DFT results

VO2 (vanadium(IV) oxide) in P-1, (100) facet, 4.6 Å film by GGA-PBEsol => ionization energy 4.78 eV
AlGa2BAs4 in Cm, (010) facet, 9.6 Å film by GGA-PBEsol => ionization energy 5.01 eV